DFT results

formula, case, theory, remark, result
Y_Al at the 180° domain wall parallel to (21-30) in hexagonal wurtzite AlN, "IDB* model, kink interval 2½ cells, step mechanism: kink motion, charge: 0, wall area per defect: 123 Å²", r2SCAN+rVV10, not checked against measurements, barrier for the wall to step through the defect (easier direction) 1.187 eV; barrier for the wall to step through the defect (harder direction) 1.215 eV; highest overall climb for the wall to pass the defect (easier direction) 1.631 eV; highest overall climb for the wall to pass the defect (harder direction) 1.684 eV; barrier for the same area of wall without the defect 1.518 eV
CHCHCCHCH adsorbed on Al-terminated theta-CuAl2(001), -, r2SCAN+rVV10//rev-vdW-DF2, the same calculation in rev-vdW-DF2 missed its lab check, formation energy (against CH4(g) and H2(g)) 5.87 eV
splitting of an adsorbed Si2 molecule into 2 Si adatoms on Ru(0001), -, harmonic transition-state theory on r2SCAN+rVV10//rev-vdW-DF2, the same calculation in rev-vdW-DF2 missed its lab check on barriers, "log10 of the backward rate constant in s⁻¹ (300 °C, per site at unit coverages) 8.6"
bare C54-TiSi2(001), "reaction SiMe3(NMe2) → SiMe3* + NMe2* (with further changes of bonds; SiMe3(NMe2) = (dimethylamino)trimethylsilane), 1.57 nm² cell, gas at 10 Pa", transition-state theory on r2SCAN+rVV10, "this method missed its lab check on sticking probabilities; includes a rearrangement of the surface; other bonds change too; the product can fall back, so it assumes a further step that takes 1 s; the slab has a lower form", "log10 of the net rate per site in s⁻¹, ignoring competing reactions (150 °C) -2.6; log10 of the net rate per site in s⁻¹, ignoring competing reactions (250 °C) -2.8; log10 of the net rate per site in s⁻¹, ignoring competing reactions (350 °C) -3.9; log10 of the net rate per site in s⁻¹, ignoring competing reactions (450 °C) -5.4"
the reaction C2H4* → CH2CH* + H* on Rh(111), -, harmonic transition-state theory on optB88-vdW//rev-vdW-DF2, the same calculation in rev-vdW-DF2 missed its lab check on barriers, "log10 of the forward rate constant in s⁻¹ (200 °C) 7.8; log10 of the forward rate constant in s⁻¹ (300 °C) 8.6; log10 of the forward rate constant in s⁻¹ (400 °C) 9.1; log10 of the backward rate constant in s⁻¹ (300 °C, per site at unit coverages) 8.6; log10 of the reaction probability per collision from the gas (300 °C) 0.0"
Si(110) surface with all other surface sites capped by H, "reaction Ga(CH3)3(g) → Ga(CH3)2* + CH3* (dissociative adsorption) at two bonded surface atoms (bare Si and bare Si), 1.25 nm² supercell", RPBE//r2SCAN+rVV10, not checked against measurements, adsorption energy before reaction (negative if bound) 0.09 eV; reaction energy (from the separated reactants to the product) -1.78 eV
surface step W(C6H6)(ads) → W(ads) + C6H6(ads) on tetragonal-phase WSi2(112) with Si termination, -, optB88-vdW//rev-vdW-DF2, "the same calculation in rev-vdW-DF2 missed its lab check; only an estimate, as no saddle converged", activation barrier from the adsorbed reactant 2.05 eV
monoclinic hafnium dioxide, "Hf self-interstitial, in the q = +4 charge state", r²SCAN, -, Bader charge of Hf (one atom 2.9 Å from the defect's centre) 2.60 e; Bader charge of Hf (mean over 2 atoms 3.0 Å from the defect's centre) 2.62 e; Bader charge of Hf (one atom 3.2 Å from the defect's centre) 2.63 e; Bader charge of O (mean over 2 atoms 3.3 Å from the defect's centre) -1.35 e; Bader charge of Hf (one atom 3.3 Å from the defect's centre) 2.67 e; Bader charge of O (one atom 4.0 Å from the defect's centre) -1.26 e